{"compound": "GeSiCSn", "space_group": "Cm", "system": "Ga_Si defect (site 3 of 3), doped with 8.33% gallium", "method": "DFT-HSE06", "density of states within about 0.4 eV of the Fermi level [states/eV per atom]": 0.064}